DFT results

Calculations on the Sc-Fe-Ga compound Sc2Fe3Ga4 [Fmmm] with DFT (r2SCAN) yield a μ0M of 0.43 T and a degree of spin polarisation at the Fermi energy of -30 %.
With DFT (r2SCAN), we obtain for the vanadium molybdenum manganese boride V2MoMn3B4 [Amm2] a μ0M of 0.72 T and a degree of spin polarisation at the Fermi energy of 33 %.
With DFT (r2SCAN), we obtain for the nickel iridium germanide Ni6Ir2Ge [P-1] a μ0M of 0.40 T and a degree of spin polarisation at the Fermi energy of -33 %.
With DFT (r2SCAN), we obtain for the lithium plutonium molybdenum oxide Li2PuMo2O10 [P-1] a μ0M of 0.10 T.
With r2SCAN+rVV10, we obtain for Cs3CePa3Se8 [R-3m] a μ0M of 0.13 T and a degree of spin polarisation at the Fermi energy of 100 %.
Calculations on CsPuCl4 [P21/c] with r2SCAN+U yield a μ0M of 0.28 T.
Calculations on the Fe-Ir compound Fe3Ir [Immm] with DFT (r2SCAN) yield a μ0M of 2.18 T and a degree of spin polarisation at the Fermi energy of -10 %.
Calculations on pyrochlore europium hafnate with DFT (r2SCAN) yield a μ0M of 0.95 T.